Computed values

Q: What does TASK on r2SCAN+rVV10 geometries give for a shorted capacitor of polar (Pca21) Hf0.5Zr0.5O2 (111) between Pt(111) electrodes (6 cation planes thick, ordered alloy, fcc Pt strained to fit the film, abrupt single-domain model, polarization counted from cubic fluorite, with Nb in place of all the outermost cations and 1/2 O added for each outermost cation at its top interface, polarized toward the top interface) (remark: not checked against measurements; an electrode reconstructed; rough, as the potential in the film isn't linear; the film became distorted at an interface)?
A: The internal electric field along the film normal (positive along the polarization) is -4.0 MV/cm.

Task: estimate the rev-vdW-DF2 result for the reaction Cu(hfac)(cod)(g) + 3 Al(CH3)3(g) → CuAl2(s) + Al(hfac)(CH3)2(g) + cod(g) + 7/3 CH3CCH(g) + 35/6 H2(g) (cod: 1,5-cyclooctadiene, hfac: hexafluoroacetylacetonate) (remark: this method missed its lab check, putting depositions too far uphill).
Answer: ΔE_elec of reaction 4.15 eV, reaction free energy at 200 °C with each gas at 1 bar 0.05 eV, reaction free energy at 300 °C with each gas at 1 bar -0.61 eV and reaction free energy at 400 °C with each gas at 1 bar -1.27 eV

Q: What does r2SCAN-D4/SMD//B3LYP-D4 give for Si–N bond cleavage in the silicon nitride cluster model Si(NH2)2(OH)-NH2 by HF with H3PO4 in aqueous solution (3 further explicit waters, etchant at 1 mol/L, its parts already together, associative path) (remark: this method missed its lab check; ωB97M-V's Si-N barriers are far below those from measured etch rates)?
A: The activation free energy at 25 °C (largest rise from the reactants or any earlier minimum, on or off the pathway) is 41.9 kJ mol⁻¹ and the log₁₀(k_TST/s⁻¹) per bond (25 °C, [preassociated etchant] = 1 M) is 5.4.

Q: What does DFT-LDA give for vacancy-compensated Eu-doped Pca2₁ ZrO2, Eu on 6.25% of cation sites and vacancies on 1.56% of O sites (stress-free, one quasi-random Zr30Eu2O63 cell, single domain, axis 1 the long one and 3 along the polarization as counted from fluorite) (remark: not checked against measurements)?
A: The C11 is 349 GPa, the C22 is 389 GPa, the C33 is 389 GPa, the C23 is 143 GPa, the C13 is 132 GPa and the C12 is 164 GPa.